Calculated properties

Fe9MoO16 (P3m1, No. 156) / r²SCAN+U / largest atomic moment 3.89 μB / magnetisation 0.57 T / lead of parallel spins over the best other order -161.4 meV per magnetic atom
Mn3Ge2Sb (P-6m2, No. 187) / DFT (r2SCAN) / largest atomic moment 3.04 μB / magnetisation 0.00 T / size of the spin polarisation at Fermi level 0.0 % / lead of parallel spins over the best other order -20 meV per magnetic atom
Mn3SiC (R-3m, No. 166) / DFT (r2SCAN) / largest atomic moment 2.78 μB / magnetisation 0.00 T / size of the spin polarisation at Fermi level 0.0 % / lead of parallel spins over the best other order -117 meV per magnetic atom
KCoO2 (P3221) / r²SCAN+U / largest atomic moment 2.67 μB / magnetisation 0.00 T / lead of parallel spins over the best other order -255 meV per magnetic atom
Mn3Ni3SbAs2 (P3m1) / DFT (r2SCAN) / largest atomic moment 3.82 μB / magnetisation 1.01 T / size of the spin polarisation at Fermi level 68 % / lead of parallel spins over the best other order 109 meV per magnetic atom
KCr2P2 (I4/mmm, No. 139) / r²SCAN+rVV10 / largest atomic moment 2.44 μB / magnetisation 0.00 T / size of the spin polarisation at Fermi level 0.0 % / lead of parallel spins over the best other order -1.3 meV per magnetic atom
EuGa2Te4 (I422, No. 97) / DFT-PBE / largest atomic moment 6.88 μB / magnetisation 0.00 T / size of the spin polarisation at Fermi level 0.0 % / lead of parallel spins over the best other order -0.8 meV per magnetic atom
BeCoO2 (I-42d, No. 122) / r²SCAN+U / largest atomic moment 2.44 μB / magnetisation 0.00 T / lead of parallel spins over the best other order -75 meV per magnetic atom